monoclinic Ga4AlSb2As3 in Cm by MACE-MPA-0 (machine-learned potential) -> polycrystalline shear modulus in the Voigt-Reuss-Hill approximation 28.46 GPa, modulus of elasticity (Hill average) 72.79 GPa, max. Γ phonon freq. (computed cell) 322.8 cm⁻¹, enthalpy of mixing ΔH_mix from the Imm2 end members Ga4AlSb5 and Ga4AlAs5 18.89 meV per atom, ν_VRH 0.279, empirically predicted hardness HV 4.298 GPa
monoclinic Ru2GeSi in P21, neutral V_Si center, vs. pure elements, 32 atoms/cell by PBE -> defect formation energy 2.90 eV
hexagonal TiNbAlC in P-6m2, Cd_Al center (next to 6 Al and 6 Nb), 1 out of 8 by PBEsol -> ΔE_sub 1.05 eV
FeS2, film with its surfaces parallel to the (001) planes, roughly 8 Å in thickness, outermost S sites occupied by Te by LDA -> IP 4.64 eV
cubic Cs2TeCl6 in Fm-3m, (111) face, 5.8 Å thick by HSE06@PBE -> electron affinity 3.04 eV
orthorhombic ZnAuGe2 in Pmn21 by LDA (remark: doubtful: it includes the strain energy of another functional's geometry) -> E_form 0.12 eV per atom
monoclinic In4Se3S in Pm, atomically thin sheet, 2 layers thick by r2SCAN+D3(BJ) -> conduction-band effective mass 0.19 m0
Pb5Ge3Se8, atomically thin sheet by vdW-DF-cx (remark: doubtful) -> IP 4.24 eV
trigonal Al2Ni in P-3m1, (11-20) face, 5.6 Å thick by PBE -> electron work function 4.23 eV
wurtzite AlAs, (10-10) face, 7.0 Å thick by rSCAN -> IP 5.71 eV; vs experiment: AlAs (F-43m): ionisation energy = 6 eV
CrB-type CaSi in Cmcm, (001) face, 5.8 Å thick by RPBE -> average DOS within approximately ±0.2 eV of the Fermi level 1.101 states/eV per atom
half-Heusler LiMgBi, neutral V_Bi center, 24-atom supercell by PBEsol -> mean outward NN displacement Δr around the defect -0.055 Å, largest atomic shift in the host crystal 0.224 Å